TaNbCo4 [P-3m1], P-3m1 order with 38% unlike pairs by DFT-PBEsol → net spin moment 0.17 μB per atom
trigonal copper iron aluminum oxide (Cu$_{2}$FeAlO$_{4}$) [P$\bar{3}$m1] by DFT-PBEsol → net spin moment 0.12 μB per atom
corundum-type V$_{2}$O$_{3}$ [R$\bar{3}$c] by DFT-PBEsol → net spin moment 0.44 μB per atom
tetragonal Sr$_{2}$CoO$_{3}$Cl [P4/nmm], FM spin arrangement by rMS-RPBEl → net spin moment 0.25 μB per atom
tetragonal Pr$_{2}$Fe$_{2}$O$_{3}$Se$_{2}$ [I4/mmm], -3% (001) biaxial strain by v2-sregTM → net spin moment 1.18 μB per atom
ZrTaFe3Co [R3m] by MS-PBEl → net spin moment 0.00 μB per atom
W2VSe4Te2 [P3m1], -1% biaxial strain in the (0001) plane by HSE06+D3(BJ) → net spin moment 0.11 μB per atom
MoNi3Ag4 [R3m] by N12 → net spin moment 0.08 μB per atom
MnFe4Pt3 [Pm], +2% biaxial strain in the (001) plane, other dimensions held by DFT-HSE06 → net spin moment 0.00 μB per atom
monoclinic potassium iron selenide (KFeSe$_{2}$) [C2/c], -0.75% (001) biaxial strain by DFT-r2SCAN → net spin moment 0.00 μB per atom
tetragonal Co-Ni compound CoNi$_{7}$ [I4/mmm] by DFT (LDA) → net spin moment 0.74 μB per atom
orthorhombic Fe-Co-Pt-Ni compound Fe$_{4}$Co$_{2}$PtNi$_{3}$ [Amm2], pressure: 6 GPa by DFT-PBEsol → net spin moment 1.53 μB per atom
tetragonal Ni-Pt-Co compound NiPtCo$_{6}$ [P4/nmm] by DFT-PBEsol → net spin moment 1.37 μB per atom
Bi3RuAl2O9 [P-3m1] by HSE03 → net spin moment 0.07 μB per atom
hexagonal silver iron oxide (AgFeO$_{2}$) [P6$_{3}$/mmc], moments aligned in the same direction by r2SCAN-L → net spin moment 0.25 μB per atom
rhombohedral scandium titanium vanadium oxide (ScTi$_{2}$VO$_{6}$) [R3], R3-type order, 62% pairs of dissimilar atoms by DFT-r2SCAN → net spin moment 0.31 μB per atom
tetragonal Mn-Fe-Al compound Mn$_{2}$Fe$_{5}$Al [I4/mmm] by HSE12 (remark: doubtful: it relaxed to a cell whose proportions differ from the given one's by over 8%) → net spin moment 2.89 μB per atom
WNi7 [I4/mmm], on the lattice of WPd7 by vdW-DF-C09 → net spin moment 0.21 μB per atom
tetragonal Pu$_{2}$SOF$_{2}$ [P$\bar{4}$m2] by DFT-r2SCAN → net spin moment 1.67 μB per atom
rhombohedral Sc-Hf-Fe compound ScHf$_{2}$Fe$_{9}$ [R$\bar{3}$m], (0001) in-plane biaxial strain of +4.5%, no out-of-plane cell relaxation by DFT-PBEsol → net spin moment 1.33 μB per atom
monoclinic vanadium bromide (VBr$_{3}$) [C2/m], FM spin arrangement by sX-LDA → net spin moment 0.50 μB per atom
rhombohedral rhodium cobalt silicide (Rh$_{4}$CoSi$_{2}$) [R$\bar{3}$m], up-up-down spin configuration by DFT-PBEsol → net spin moment 0.11 μB per atom
tetragonal manganese copper sulfide (MnCu$_{4}$S$_{5}$) [I$\bar{4}$], -2% (001) biaxial strain by DFT-r2SCAN (remark: doubtful: the smearing may have much effect on the result) → net spin moment 0.12 μB per atom
tetragonal niobium cobalt selenide (NbCoSe$_{2}$) [P$\bar{4}$m2], +1.2% (001) biaxial strain by rVV10+SOC → net spin moment 0.10 μB per atom
monoclinic V-Cd compound VCd [P2$_{1}$/m] by DFT-PBEsol → net spin moment 0.10 μB per atom
trigonal titanium molybdenum rhenium selenide (TiMoReSe$_{6}$) [P3m1] by DFT-HSE06 → net spin moment 0.08 μB per atom
tetragonal cobalt tin antimonide (Co$_{3}$Sn$_{2}$Sb) [P4/mmm] by PBEsol+SOC → net spin moment 0.29 μB per atom
hexagonal vanadium selenide (VSe) [P6$_{3}$/mmc], -1% (0001) biaxial strain by TASK (remark: not the ground state) → net spin moment 1.50 μB per atom
tetragonal iron boride (Fe$_{2}$B) [I4/mcm], +1.2% (001) biaxial strain by TM → net spin moment 1.29 μB per atom [experiment: unstrained Fe2B (I4/mcm): saturation moment per atom = 1.27 μB (extrapolated to 0 K)]
cubic cobalt aluminum silicide (Co$_{2}$AlSi) [Fm$\bar{3}$m], AFM, alternating (110) planes by DFT-PBEsol → net spin moment 0.00 μB per atom
tetragonal Ta-Ti-Co compound TaTiCo$_{6}$ [I4mm] by DFT (LDA) → net spin moment 0.54 μB per atom
orthorhombic barium iron platinum phosphide (BaFePtP$_{2}$) [F222], -1.5% axial strain in the [110] direction by TM → net spin moment 0.00 μB per atom